* CoGeTa (P-43m): optPBE-vdW (remark: doubtful: the average over energy may be far from the value at the Fermi level itself, and can even change the other way) average DOS within approximately ±0.4 eV of the Fermi level 0.598 states/eV per atom
* A15 GeMo3, Y substituting for Mo, on 1 of 24 sublattice sites: r²SCAN+SOC average DOS within approximately ±0.4 eV of the Fermi level 0.478 states/eV per atom
* In2Sc9Zr (P4/mmm): r²SCAN+SOC average DOS within approximately ±0.4 eV of the Fermi level 1.282 states/eV per atom
* Co3GaAl3 (R-3m), neutral Al-on-Ga antisite, 28-atom cell: DFT (PBEsol) average DOS within approximately ±0.4 eV of the Fermi level 0.535 states/eV per atom, near-E_F spin polarization 8.25 %, total spin moment per cell 2.602 Bohr magnetons, maximum local spin moment 0.236 Bohr magnetons
* AsAuC2Ti4 (P-6m2), Ag substituting for Au, on 1 of 4 sublattice sites: HISS average DOS within approximately ±0.4 eV of the Fermi level 0.454 states/eV per atom
* Au3In5Sn (P3m1), neutral missing In atom (site 4 of 5), 36-atom host supercell: DFT (r2SCAN) average DOS within approximately ±0.4 eV of the Fermi level 0.349 states/eV per atom
* pyrochlore Mo2O7Y2, Br substituting for O (next to 4 Y), on 1 of 28 sublattice sites: DFT (PBEsol) average DOS within approximately ±0.4 eV of the Fermi level 0.310 states/eV per atom, near-E_F spin polarization 68.42 %, total spin moment per cell 16.99 Bohr magnetons, maximum local spin moment 1.361 Bohr magnetons
* Ta2IrNi8 (C2/m): GAM (remark: doubtful: the average over energy may be far from the value at the Fermi level itself, and can even change the other way) average DOS within approximately ±0.4 eV of the Fermi level 1.026 states/eV per atom
* A15 Mo3Al (Pm-3n), Sc substituting for Al, 1 in 8: SCAN average DOS within approximately ±0.4 eV of the Fermi level 0.449 states/eV per atom
* NbS6SnV (P3m1), P substituting for S (site 5 of 6), x_P = 16.7%: DFT (PBEsol) average DOS within approximately ±0.4 eV of the Fermi level 0.403 states/eV per atom, near-E_F spin polarization 47.56 %, total spin moment per cell 1.044 Bohr magnetons, maximum local spin moment 1.064 Bohr magnetons
* In3Ga3P2Sb4 (Cm), Cd substituting for In (site 1 of 3), 1 in 9: DFT-LDA average DOS within approximately ±0.4 eV of the Fermi level 0.162 states/eV per atom
* Mg5Zn (R32), neutral missing Mg atom (next to 10 Mg and 2 Zn), 48-atom host supercell: r²SCAN+D3(BJ) (remark: doubtful) average DOS within approximately ±0.4 eV of the Fermi level 0.305 states/eV per atom
* AgAu4Ga2La (R-3m), neutral La self-interstitial, 32-atom host supercell: DFT (PBEsol) average DOS within approximately ±0.4 eV of the Fermi level 0.401 states/eV per atom
* Nb2NiS6 (C2/m), neutral missing Nb atom, 27-atom host supercell: hybrid DFT (HSE06) average DOS within approximately ±0.4 eV of the Fermi level 0.154 states/eV per atom
* Ir3NiSi2 (P-4m2), neutral missing Ni atom, 24-atom host supercell: r²SCAN-L average DOS within approximately ±0.4 eV of the Fermi level 0.666 states/eV per atom
* YC2 (C2/m), B substituting for C (next to 1 C), 1 in 16: hybrid DFT (HSE06) average DOS within approximately ±0.4 eV of the Fermi level 0.160 states/eV per atom
* IrAl3 (P63/mmc): r²SCAN+SOC average DOS within approximately ±0.4 eV of the Fermi level 0.194 states/eV per atom
* Fe3O12RuSr4 (P4/mmm): optPBE-vdW (remark: doubtful: the cells may be in different spin or electronic states, so their differences needn't come from the stated change) average DOS within approximately ±0.4 eV of the Fermi level 0.478 states/eV per atom, near-E_F spin polarization 18.24 %
* AgInNi2 (P-6m2), Mg substituting for In (9-fold site), on 1 of 9 sublattice sites: DFT (r2SCAN) average DOS within approximately ±0.4 eV of the Fermi level 0.911 states/eV per atom
* LaPd (Pnma), Zr substituting for La, x_Zr = 25%: hybrid DFT (HSE06) average DOS within approximately ±0.4 eV of the Fermi level 0.619 states/eV per atom
* In2Ir2Sr (I4/mmm), Cd substituting for In, on 1 of 10 sublattice sites: DFT (PBEsol) average DOS within approximately ±0.4 eV of the Fermi level 0.514 states/eV per atom
* Ta3W2Mo (P3m1), V substituting for Mo, 1 in 6: DFT (r2SCAN) average DOS within approximately ±0.4 eV of the Fermi level 0.765 states/eV per atom
* In5RhSc (P4/mmm): hybrid DFT (HSE06) average DOS within approximately ±0.4 eV of the Fermi level 0.280 states/eV per atom
* ZrGe (zirconium monogermanide) (Pnma), Ta substituting for Zr, on 1 of 16 sublattice sites: N12 (remark: doubtful: the average over energy may be far from the value at the Fermi level itself, and can even change the other way) average DOS within approximately ±0.4 eV of the Fermi level 0.341 states/eV per atom
* Pt5Se9Te (P3m1): MS-B86bl average DOS within approximately ±0.4 eV of the Fermi level 0.254 states/eV per atom
* Cu2Ga7Sr3 (C2/m): DFT (PBEsol) average DOS within approximately ±0.4 eV of the Fermi level 0.382 states/eV per atom
* VPt3Te8 (P-3m1), Ta substituting for Pt (site 2 of 2), 1 in 9: r²SCAN+D3(BJ) average DOS within approximately ±0.4 eV of the Fermi level 0.485 states/eV per atom, near-E_F spin polarization 46.27 %, total spin moment per cell 6.63 Bohr magnetons, maximum local spin moment 2.134 Bohr magnetons
* AsP (P2_1/m): r²SCAN+D3(BJ) average DOS within approximately ±0.4 eV of the Fermi level 0.153 states/eV per atom
* Mo2N6TaW3 (Cm), neutral missing Mo atom (site 1 of 2), 36-atom host supercell: DFT (PBEsol) average DOS within approximately ±0.4 eV of the Fermi level 0.376 states/eV per atom
* FeHf6Te2 (P31m), Cl substituting for Te, on 1 of 6 sublattice sites: LAK average DOS within approximately ±0.4 eV of the Fermi level 0.652 states/eV per atom
* As2Ga4InSb3 (R3m), Ge substituting for Sb (site 3 of 3), on 1 of 9 sublattice sites: hybrid DFT (HSE06) average DOS within approximately ±0.4 eV of the Fermi level 0.130 states/eV per atom
* Zr3GeN (Cmcm): DFT (r2SCAN) average DOS within approximately ±0.4 eV of the Fermi level 0.427 states/eV per atom